DFT results

## monoclinic NbW3S5Se3 (Cm)
r²SCAN results
remark: doubtful
N(E) within ~0.4 eV of E_F: 0.254 states/eV per atom